Calculated properties

FrCuPuSe3 (space group Cmcm, no. 63) by r2SCAN+rVV10 → E(VB) − E(VB−1) in the spin channel of the valence-band maximum 0.15 eV
CsVBr3 (space group P63/mmc, no. 194) by r2SCAN+U+rVV10 → E(VB) − E(VB−1) in the spin channel of the valence-band maximum 0.00 eV
Mg30NiFeO32 (space group P4/mmm) by r2SCAN+U → E(VB) − E(VB−1) in the spin channel of the valence-band maximum 1.55 eV, energy offset to the valence-band maximum of the other spin channel 0.93 eV
Na3Ca2RhO6 (space group C2/m, no. 12) by r2SCAN meta-GGA → E(VB) − E(VB−1) in the spin channel of the valence-band maximum 0.30 eV
spinel MgMn2O4 (space group I41/amd, no. 141) by r2SCAN+U → E(VB) − E(VB−1) in the spin channel of the valence-band maximum 0.05 eV
Bi3O2(PO4)2 (space group P-1) by r2SCAN meta-GGA → E(VB) − E(VB−1) in the spin channel of the valence-band maximum 0.00 eV
CsFePuCl6 (space group C2, no. 5) by r2SCAN+U+rVV10 → E(VB) − E(VB−1) in the spin channel of the valence-band maximum 0.16 eV, energy offset to the valence-band maximum of the other spin channel 1.95 eV
Rb3CoCl5 (space group I4/mcm) by r2SCAN+U+rVV10 → E(VB) − E(VB−1) in the spin channel of the valence-band maximum 0.02 eV
CrV2(PO4)3 (space group C2/c, no. 15) by r2SCAN+U → E(VB) − E(VB−1) in the spin channel of the valence-band maximum 0.00 eV
LiCo2P3O10 (space group P21/m, no. 11) by r2SCAN+U → E(VB) − E(VB−1) in the spin channel of the valence-band maximum 0.02 eV
PuTa3O10 (space group Fddd, no. 70) by r2SCAN meta-GGA → E(VB) − E(VB−1) in the spin channel of the valence-band maximum 0.00 eV, energy offset to the valence-band maximum of the other spin channel 0.99 eV
Na2TlCeI6 (space group R3, no. 146) by r2SCAN+U → E(VB) − E(VB−1) in the spin channel of the valence-band maximum 0.19 eV, energy offset to the valence-band maximum of the other spin channel 0.18 eV
Hg2TcO2F4 (space group C2/m, no. 12) by r2SCAN+rVV10 → E(VB) − E(VB−1) in the spin channel of the valence-band maximum 0.77 eV
CoPt3O6 (space group Cmmm, no. 65) by r2SCAN+U → E(VB) − E(VB−1) in the spin channel of the valence-band maximum 0.99 eV
Li4FeSi2O7 (space group Cc, no. 9) by r2SCAN+U → E(VB) − E(VB−1) in the spin channel of the valence-band maximum 0.00 eV, energy offset to the valence-band maximum of the other spin channel 1.50 eV
LiCu2BP2O8(OH)2 (space group P212121) by r2SCAN meta-GGA → E(VB) − E(VB−1) in the spin channel of the valence-band maximum 0.00 eV
CeH2I3 (space group P-1, no. 2) by r2SCAN+rVV10 → E(VB) − E(VB−1) in the spin channel of the valence-band maximum 0.05 eV, energy offset to the valence-band maximum of the other spin channel 1.04 eV
Tl2VCl5F (space group I4mm, no. 107) by r2SCAN+U+rVV10 → E(VB) − E(VB−1) in the spin channel of the valence-band maximum 0.18 eV
Li4SnIrO6 (space group C2, no. 5) by r2SCAN meta-GGA → E(VB) − E(VB−1) in the spin channel of the valence-band maximum 0.23 eV
CuF3 (space group Im-3) by r2SCAN meta-GGA → E(VB) − E(VB−1) in the spin channel of the valence-band maximum 0.00 eV
Ni3Fe4(PO4)6 (space group P-1, no. 2) by r2SCAN+U → E(VB) − E(VB−1) in the spin channel of the valence-band maximum 0.00 eV
CeUO4 (space group R-3m) by r2SCAN+U → E(VB) − E(VB−1) in the spin channel of the valence-band maximum 1.00 eV
Ni2FeNbO6 (space group R3, no. 146) by r2SCAN+U → E(VB) − E(VB−1) in the spin channel of the valence-band maximum 0.00 eV
Ba2BiRuO6 (space group P63/mmc, no. 194) by r2SCAN meta-GGA → E(VB) − E(VB−1) in the spin channel of the valence-band maximum 0.00 eV